At the r²SCAN + spin-orbit coupling level, rhombohedral BaCs2O6P2 (R-3m) shows a valence spin splitting of 0.00 meV, a valence spin splitting coefficient α of 0.00 eV Å, a conduction spin splitting of 0.00 meV and a conduction spin splitting coefficient α of 0.00 eV Å. According to r2SCAN, orthorhombic Er2Ge5Ru3 (Ibam) has a states at the Fermi level per eV per atom of its element (Er 5d) of 0.12, a states at the Fermi level per eV per atom of its element (Ru 4d) of 0.21, a states at the Fermi level per eV per atom of its element (Ge 4s) of 0.010 and a states at the Fermi level per eV per atom of its element (Ge 4p) of 0.087. According to r²SCAN+rVV10, monoclinic CeCsSe3Sn (P2_1/m) has a magnetisation of 0.054 T. At the r2SCAN level, Rh5Al6 (Immm) shows an interband ε2 (3 eV) of 9.3 and an interband ε2 (5 eV) of 6.3.